DFT results

gas-phase electron-impact dissociative ionization Ag(allyl) + e⁻ → allyl⁺ + Ag + 2e⁻ by PBE0-D3(BJ)//ωB97X-D3(BJ) (remark: not checked against measurements) -> thermochemical threshold energy at 0 K 9.33 eV
dissociative ionization of gaseous GeI by electron impact to give Ge + I⁺ + 2 e⁻ by ωB97M-V//ωB97X-D3(BJ) (remark: not checked against measurements; an atom's spin-orbit lowering may be too small) -> thermochemical threshold energy at 0 K 13.10 eV
gas-phase ion-pair formation e⁻ + GaH3(NCMe) → GaH2(NCMe)⁺ + H⁻ + e⁻, NCMe: acetonitrile by ωB97M-V//ωB97X-D3(BJ) (remark: not checked against measurements) -> thermochemical threshold energy at 0 K 8.01 eV
gas-phase dissociative electron attachment e⁻ + Ti(NHMe)(OMe)3 → Ti(OMe)3⁻ + NHMe by ωB97M-V//ωB97X-D3(BJ) (remark: not checked against measurements) -> thermochemical threshold energy at 0 K 2.97 eV
gas-phase dissociative electron attachment e⁻ + nBuNH2 → NH2CH2CH2 + C2H5⁻, parent molecule: butylamine by B2GP-PLYP-D3(BJ)//ωB97X-D3(BJ) (remark: not checked against measurements) -> thermochemical threshold energy at 0 K 3.96 eV
dissociative electron capture by gaseous CHF2Br to give CF2Br + H⁻ by CCSD(T)//ωB97X-D3(BJ) (remark: not checked against measurements) -> thermochemical threshold energy at 0 K 3.56 eV
dissociative electron capture by gaseous O2CH to give HCO + O⁻, parent molecule: the neutral radical of the formato ligand by PBE0-D3(BJ)//ωB97X-D3(BJ) (remark: not checked against measurements) -> thermochemical threshold energy at 0 K 3.03 eV
gas-phase EI fragmentation pathway CrI3 + e⁻ → CrI2 + I⁺ + 2e⁻ by ωB97M-V//ωB97X-D3(BJ) (remark: not checked against measurements; includes a large, rough spin-orbit shift) -> thermochemical threshold energy at 0 K 11.60 eV
gas-phase dissociative electron attachment e⁻ + SiMe(NC4H8) → Si(NC4H8)⁻ + CH3, ligand: pyrrolidino by CCSD(T)//ωB97X-D3(BJ) (remark: not checked against measurements; a ground state's spin is unsure) -> thermochemical threshold energy at 0 K 2.89 eV
gas-phase dissociative ionization e⁻ + Mo(O)MeCl → Mo(O)Me⁺ + Cl + 2 e⁻ by PBE0-D3(BJ)//ωB97X-D3(BJ) (remark: not checked against measurements) -> thermochemical threshold energy at 0 K 12.19 eV
W(O)H2⁺ + O + 2e⁻ channel in electron ionization of gaseous WO2H2 by PBE0-D3(BJ)//ωB97X-D3(BJ) (remark: not checked against measurements) -> thermochemical threshold energy at 0 K 15.70 eV
SiHF2⁺ + Br + 2e⁻ channel in electron ionization of gaseous SiHF2Br by CCSD(T)//ωB97X-D3(BJ) (remark: not checked against measurements) -> thermochemical threshold energy at 0 K 12.57 eV
gas-phase ion-pair formation e⁻ + Cu(acac)2 → Cu(acac)⁺ + acac⁻ + e⁻, acac: acetylacetonato by B2GP-PLYP-D3(BJ)//ωB97X-D3(BJ) (remark: not checked against measurements) -> thermochemical threshold energy at 0 K 8.22 eV
gas-phase dissociative electron attachment e⁻ + MoCpCl(CO) → MoCp(CO) + Cl⁻ by PBE0-D3(BJ)//ωB97X-D3(BJ) (remark: not checked against measurements; a ground state's spin is unsure) -> thermochemical threshold energy at 0 K 0.97 eV
gas-phase ion-pair process e⁻ + NiCl(OH) → NiCl⁺ + OH⁻ + e⁻ by ωB97M-V//ωB97X-D3(BJ) (remark: not checked against measurements) -> thermochemical threshold energy at 0 K 11.15 eV
dissociative electron capture by gaseous SnH3I to give SnH2I + H⁻ by CCSD(T)//ωB97X-D3(BJ) (remark: not checked against measurements) -> thermochemical threshold energy at 0 K 2.38 eV
gas-phase ion-pair dissociation e⁻ + GeClBr2 → GeClBr⁺ + Br⁻ + e⁻ by CCSD(T)//ωB97X-D3(BJ) (remark: not checked against measurements) -> thermochemical threshold energy at 0 K 8.00 eV
the gas-phase ion-pair formation e⁻ + C2F3Cl → CFCl⁺ + CF2⁻ + e⁻, parent molecule: chlorotrifluoroethylene by B2GP-PLYP-D3(BJ)//ωB97X-D3(BJ) (remark: not checked against measurements) -> thermochemical threshold energy at 0 K 13.35 eV
TeS⁺ + S + 2e⁻ channel in electron ionization of gaseous TeS2 by CCSD(T)//ωB97X-D3(BJ) (remark: not checked against measurements; spin-contaminated) -> thermochemical threshold energy at 0 K 11.08 eV
gas-phase EI fragmentation pathway VBr4 + e⁻ → VBr3 + Br⁺ + 2e⁻ by PBE0-D3(BJ)//ωB97X-D3(BJ) (remark: not checked against measurements) -> thermochemical threshold energy at 0 K 14.18 eV
dissociative ionization of gaseous CrS by electron impact to give Cr + S⁺ + 2 e⁻ by PBE0-D3(BJ)//ωB97X-D3(BJ) (remark: not checked against measurements) -> thermochemical threshold energy at 0 K 13.48 eV
gas-phase ion-pair dissociation e⁻ + ClOF → ClO⁺ + F⁻ + e⁻ by B2GP-PLYP-D3(BJ)//ωB97X-D3(BJ) (remark: not checked against measurements) -> thermochemical threshold energy at 0 K 8.89 eV
gas-phase dissociative ionization e⁻ + InMe2(hfac) → InMe2 + hfac⁺ (rearranged) + 2 e⁻, hfac: hexafluoroacetylacetonato by PBE0-D3(BJ)//ωB97X-D3(BJ) (remark: not checked against measurements) -> thermochemical threshold energy at 0 K 14.38 eV
production of PF3⁻ plus W(PF3)2 by dissociative attachment of a free electron to vapor-phase W(PF3)3 by PBE0-D3(BJ)//ωB97X-D3(BJ) (remark: not checked against measurements) -> thermochemical threshold energy at 0 K 3.19 eV
dissociative electron capture by gaseous SnCl2(NH2)2 to give SnCl(NH2)2 + Cl⁻ by B2GP-PLYP-D3(BJ)//ωB97X-D3(BJ) (remark: not checked against measurements) -> thermochemical threshold energy at 0 K 0.22 eV
gas-phase dissociative ionization e⁻ + B(O)Me → BMe⁺ + O + 2 e⁻ by ωB97M-V//ωB97X-D3(BJ) (remark: not checked against measurements) -> thermochemical threshold energy at 0 K 18.02 eV
gas-phase dissociative ionization e⁻ + Pd(allyl)(NH2) → Pd(allyl) + NH2⁺ + 2 e⁻ by CCSD(T)//ωB97X-D3(BJ) (remark: not checked against measurements) -> thermochemical threshold energy at 0 K 14.26 eV
gas-phase ion-pair formation e⁻ + nPrCHO → CH2CHO⁻ + C2H5⁺ + e⁻, parent molecule: butanal by r2SCAN-D4//ωB97X-D3(BJ) (remark: not checked against measurements) -> thermochemical threshold energy at 0 K 9.65 eV
the gas-phase ion-pair formation e⁻ + ZnH(NH2) → Zn(NH2)⁺ + H⁻ + e⁻ by PBE0-D3(BJ)//ωB97X-D3(BJ) (remark: not checked against measurements) -> thermochemical threshold energy at 0 K 10.76 eV
the gas-phase dissociative ionization e⁻ + MoH2F → MoHF + H⁺ + 2 e⁻ by PBE0-D3(BJ)//ωB97X-D3(BJ) (remark: not checked against measurements) -> thermochemical threshold energy at 0 K 16.11 eV
the gas-phase ion-pair formation e⁻ + AlMe(iPr) → Al(iPr)⁺ + CH3⁻ + e⁻ by CCSD(T)//ωB97X-D3(BJ) (remark: not checked against measurements) -> thermochemical threshold energy at 0 K 9.12 eV
gas-phase EI fragmentation pathway VO2(OH) + e⁻ → VO(OH) + O⁺ + 2e⁻ by PBE0-D3(BJ)//ωB97X-D3(BJ) (remark: not checked against measurements) -> thermochemical threshold energy at 0 K 19.18 eV